First-principles data

L12 Ni3Sn, niobium substituting for tin, substituted fraction x = 1/8 / r²SCAN+SOC / D(E) averaged from about 0.4 eV below to about 0.4 eV above E_F 0.607 states/eV per atom